Computed values

Calculations on Ni3Sn-type Ni3In(0001) (thickness t = 8.3 Å) with optB88-vdW yield a mean density of states in a window of roughly ±0.2 eV centred on EF of 1.187 states/eV per atom, a spin polarisation near the Fermi level of -58.95 % and a maximum local spin moment of 0.302 μ_B.
With r2SCAN meta-GGA, we obtain for tungsten at the tantalum position (W_Ta) in C2 Hf1 Ta1 in R-3m (substituted fraction x = 1/7) a mean density of states in a window of roughly ±0.4 eV centred on EF of 0.268 states/eV per atom.
With HISS, we obtain for a neutral silver-on-sulfur antisite (Ag_S) (next to 1 Ag, 2 Cr and 1 Ta) in Ag2 Cr3 S8 Ta1 in R-3m (calculated in a cell of 28 atoms) a M_tot per cell of 17 μ_B and a maximum local spin moment of 3.008 μ_B.
Calculations on Bi1 I6 Na1 Tl2 in R3 with GGA-PBEsol yield a formation enthalpy of -0.8 eV atom⁻¹.
Calculations on tin at the tantalum position (Sn_Ta) in monoclinic LaTaO4 in P21/c (25% Sn doping) with r2SCAN meta-GGA yield a lattice parameter a of 7.692 angstrom, a cell length b of 5.581 angstrom, a cell parameter along the c axis of 7.841 angstrom, a mean dopant–neighbour distance over the 6 closest atoms of 2.060 angstrom and a relative change in mean atomic volume of 0.816 %.
With r2SCAN meta-GGA, we obtain for Ga3 Ir2 La2 in C2/m a θD^el of 232.1 K.
Calculations on a neutral aluminum-on-iron antisite (Al_Fe) (site 4 of 4) in Al1 Fe8 Nb2 Ta1 in P3m1 (pure-element reservoirs, 36-atom supercell) with GGA-PBEsol yield a formation energy of -0.1 eV.
With HSE06+D3, we obtain for Se3 Ti1 in P21/m an average volume per atom of 22 Å3/atom.